| Formula | Symmetry | Case | Method | Density of states within about 0.4 eV of the Fermi level [states/eV per atom] |
|---|---|---|---|---|
| S2 Se1 Sn1 Te1 Zr1 | P3m1 | m/n superlattice, m = 2, n = 2 | PBE+D3(BJ) | 0.217 |